Simulation summary

ordered Cd0.5Mg0.5Ga2O4 [No. 216], ε_biax = +2% in the (001) plane
functional: HSE06@PBE
calculated band gap: 3.69 eV